[r²SCAN+rVV10] Cu1 Li1 S3 Si1 (space group P4_2/mnm): volumetric mass density = 2.68 g/cm³, energy relative to competing phases = 160 meV per atom, E_coh = 4.02 eV/atom
[r²SCAN+D4] Bi3 Zr1 (space group I4/mcm): volumetric mass density = 10.31 g/cm³, energy relative to competing phases = 143 meV per atom, DOS(EF) = 0.54 per eV per atom
[r²SCAN] Ac2MgO4 (space group I4/mmm): volumetric mass density = 8.76 g/cm³, energy relative to competing phases = 7 meV per atom, E_coh = 6.29 eV/atom
[r²SCAN] Er2Zr3Sn4 (space group P21/c): volumetric mass density = 8.19 g/cm³, energy relative to competing phases = -13 meV per atom, DOS(EF) = 0.63 per eV per atom
[r²SCAN+U] La6 O13 Zn4 (space group Cm): volumetric mass density = 6.62 g/cm³, energy relative to competing phases = 102 meV per atom
[r²SCAN] B3 Nb1 Sn1 Ti1 (space group P-6m2): volumetric mass density = 6.78 g/cm³, energy relative to competing phases = 117 meV per atom, E_coh = 6.22 eV/atom, DOS(EF) = 0.31 per eV per atom
[r²SCAN] Nb3 O8 Tl1 (space group Cmcm): volumetric mass density = 5.44 g/cm³, energy relative to competing phases = 3 meV per atom, E_coh = 6.34 eV/atom
[r²SCAN] Be17 Ca12 O29 (space group F-43m): volumetric mass density = 2.57 g/cm³, energy relative to competing phases = 481 meV per atom, E_coh = 5.55 eV/atom
[r²SCAN] Be3 Ru1 (space group P6_3/mmc): volumetric mass density = 5.75 g/cm³, E_coh = 4.75 eV/atom, DOS(EF) = 0.268 per eV per atom
[r²SCAN] ordered W1.5Mo0.5N3 (space group P2_1): volumetric mass density = 11.57 g/cm³, E_coh = 6.27 eV/atom, DOS(EF) = 0.06 per eV per atom
[r²SCAN] Al2 Ca1 O6 Th1 (space group Pmn2_1): volumetric mass density = 6.68 g/cm³, energy relative to competing phases = 28 meV per atom, E_coh = 6.78 eV/atom
[HSEsol] Cd11 In1 P1 Te15 Zn4 (space group Cm): volumetric mass density = 5.80 g/cm³, energy relative to competing phases = 28 meV per atom